- α-cristobalite SiO2(101) with 4.9 single silanols per nm², band of the bend of CH bonded to two C and Ir (mixed with the Si-O stretch of OH bonded to Si; the 3rd highest in wavenumber of 5 such; one mode per cell) at the reacting site after the step O-H* + Ir(MeCp)(chd) → O-Ir(chd)* + MeCpH (chd = 1,3-cyclohexadiene), 1.6 nm² cell: rev-vdW-DF2 (remark: such values missed their lab check in r2SCAN+rVV10; the product may have lower forms) harmonic normal-mode frequency 952 cm^-1
- monoclinic HfO2 (P21/c), Sc on Hf's site next to Ti on Hf's site, charge 0, spin 1/2, about C1 symmetry: DD-PBE0 on HSE06 geometries (remark: a lower, rearranged state exists) total spin-up minus spin-down population of the Hf atoms -0.03 electrons, total spin-up minus spin-down population of the O atoms 1.04 electrons, total spin-up minus spin-down population of the Sc atoms -0.01 electrons, total spin-up minus spin-down population of the Ti atoms 0.00 electrons
- tetragonal MoSi$_{2}$ (moly disilicide) (I4/mmm), silicon-site iron: DFT-r2SCAN (remark: not checked against measurements; may not be converged with the cell's size) dissolution energy of Fe with elemental bulk Fe and Si as reference states 1.85 eV
- amorphous In-Ga oxide (In:Ga = 1:1), O atom (bonded to 1 In and 2 Ga; 3.58 Å from the defect) at an O vacancy holding two H (charge +2; as one H on metal and a hydroxyl; the missing O was bonded to 3 In and 1 Ga; nearest metals In at 2.0 Å, In at 2.2 Å, Ga at 2.4 Å, In at 2.8 Å and In at 3.8 Å): LAK on r2SCAN geometries (remark: such values missed their lab check; a learned potential made the glass) ¹⁷O NMR quadrupolar coupling parameter C_Q 4.65 MHz
- monoclinic ZrO2 (P21/c), Al on Zr's site next to Sc on Zr's site, charge -1, spin 1/2, about C1 symmetry, nucleus: Zr with 7 O at 2.05 to 2.30 Å, 4.76 Å from the atom with the most spin: PBEsol on HSE06 geometries (remark: this charge is never the stable one; the isotropic part lacks core polarization) ⁹¹Zr dipolar hyperfine term T (A∥ = a$_{iso}$ + 2T) -0.56 MHz
- 4H-carborundum, silicon-site zinc, hexagonal Si site, net spin 2 μB at charge 0 and 1 μB at charge -1, metastable configuration at charges 0 and -1: r2SCAN + one-dimensional multiphonon theory with HSE06 coupling (remark: the spin is unsure; from an extrapolated curve; other routes probably dominate; such values missed their lab check badly, and real capture can be far faster) hole capture cross section by direct multiphonon emission at 300 K for the defect in charge state -1 6e-15 cm²
- LiF surface with (100) orientation, ligand transfer F* + SiI(CH3)3 → I* + SiF(CH3)3, which hands I to a top Li atom (originally bonded to 5 F), lateral cell area of 1.18 nm²: transition-state theory on ωB97M-V//r2SCAN+rVV10 (remark: r2SCAN+rVV10 missed its lab check on barriers; the products lie above the transition state) log10 of the unimolecular rate constant in s⁻¹ at 150 °C, adsorbed state to transition state -3.1, log10 of the unimolecular rate constant in s⁻¹ at 250 °C, adsorbed state to transition state -0.1, log10 of the unimolecular rate constant in s⁻¹ at 350 °C, adsorbed state to transition state 1.9
- MFM capacitor at V = 0 (film: Pca21 ZrO$_{2}$ (001), both electrodes: Ru (0001)), thickness 8 cation layers, hcp-Ru strained to the film's in-plane lattice, single domain, abrupt interfaces, cubic fluorite as the polarization reference: PBEsol with a finer k-mesh on r2SCAN+rVV10 geometries (remark: the same calculation in r2SCAN+rVV10 missed its lab check; the electrode is strained by up to 5.5%; includes any change in the interface's bonding) change in the interfacial barrier E$_{C}$ − E$_{F}$ on ferroelectric switching (P away from minus toward the electrode) -0.45 eV
- orthorhombic HfSi$_{2}$ (hafnium disilicide) (Cmcm), suspended (010)-oriented film, 1.7 nm in thickness,, slab of 11 atomic layers cleaved to leave Si 2.10 Å above the underlying Hf plane on each face: PBEsol on rescaled r2SCAN geometries density of states at the Fermi level 0.378 states/(eV atom)
- V_O in amorphous In-Ga-Zn-O (In:Ga:Zn = 3:2:1 at. ratio): HISS (remark: a learned potential made the glass; not checked against measurements) σ[ε(+2/0)] over samples, each charge at its lowest-energy site 0.21 eV
- β-Si$_{3}$N$_{4}$(0001) with 6.0 × 10¹⁴ Cl/cm² and 6.0 × 10¹⁴ NH/cm², etch step (*N)2(*NH)SiCl + HF(g) + HF(g) → (*N)(*NH)SiClF + *NH + HF(g) (HF breaking the Si-N back bond (to *N), with a second HF as the proton's relay), periodic slab with a lateral area of 1.50 nm²: HSE06-D3(BJ)//r2SCAN+rVV10 (remark: one edge is a state of the slab's back) computed thin-slab bandgap (before the etch step, surface states included) 4.97 eV, pre-reaction highest occupied energy level of the slab with respect to vacuum -7.07 eV, E$_{LUMO}$ (slab, before reaction, vs. vacuum) -2.10 eV, computed electronic band gap of the thin slab model at the end of the step, including surface states, with any evolved gas removed 4.97 eV, highest occupied eigenvalue of the reacted slab, referenced to the vacuum level, with no gas-phase products present -7.16 eV, E$_{LUMO}$ of the reacted slab (E$_{vac}$ = 0, any gas product removed) -2.19 eV
- amorphous Ga2O3, O atom (neighbours Ga at 1.83 Å (which has 3 O), Ga at 1.89 Å (3 O), Ga at 2.01 Å (6 O); 2.16 Å from the defect) at an O vacancy with one H 2.9 Å away (charge 0; as H on metal; the missing O was bonded to 3 Ga; the metals nearest to the vacant site are Ga at 1.4 Å, Ga at 1.8 Å, Ga at 2.6 Å, Ga at 3.4 Å and Ga at 3.5 Å): LAK on r2SCAN geometries (remark: a learned potential made the glass; this form is never the stable one in HSE06) s contribution to the local spin moment in the PAW sphere 0.005 electrons, spin-up minus spin-down p occupancy of the atom's PAW sphere 0.069 electrons
- clean Pd(111), ordered monolayer of the phosphonic acid C8H19O3P (R-PO(OH)2 → RPO3H* + ½ H2, R = octyl), surface density 5.09 molecules per nm², 1 in each cell: rev-vdW-DF2 (remark: r2SCAN+rVV10's magnetism here may be an artefact) number of tail bonds in the gauche conformation 0 per cell, average number of bonds to the surface 2 per molecule, average O(molecule)–Pd(surface) bond distance 2.14 Å
- clean Cu(100), N atom (bonded to O, and to 4 Cu of the surface) of intact adsorbed NO, θ = 0.99 nm⁻²: r2SCAN ΔSCF on r2SCAN+rVV10 geometries (remark: not checked against measurements) N 1s BE shift from N with 3 bonded H neighbors in NH$_{3}$ vapor (WF of the adsorbate-free surface added) -1.77 eV, N 1s binding-energy shift excluding final-state relaxation, with the pre-adsorption surface work function added (reference: N bonded to 3 H in gas-phase NH$_{3}$) 4.32 eV, final-state (FS) term of the N 1s CLS (ref. N bound to 3 H in NH$_{3}$ gas, adsorbate-free surface WF added) -6.09 eV
- bare NiSi(010), in the setting Pnma, whose b is the shortest axis, C atom (in C8H24N4Ta; bonded to 3 H and N; one of 8 alike) of reacted Ta(NMe2)5 (split into C8H24N4Ta (on Ni and Si) and C2H6N (on Ni and Si)), coverage 0.44 per nm²: r2SCAN ΔSCF on r2SCAN+rVV10 geometries (remark: not checked against measurements; the thin slab distorts; the surface is metastable, as it has a lower form; other products may be lower) initial-state part of the C 1s shift (relative to C bonded to 3 H and N in gaseous Ta(NMe2)5, after adding the adsorbate-free surface's work function) 1.94 eV
- Mg/Nb co-doped tetragonal HfO$_{2}$ (P42/nmc) with 6.25% Mg and 12.5% Nb on the cation sites, stress-free, Hf$_{26}$Nb$_{4}$Mg$_{2}$O$_{64}$ SQS supercell, one configuration: r2SCAN+rVV10 (remark: the tetragonal cell is distorted, and is tetragonal only on average) mass density 9.613 g/cc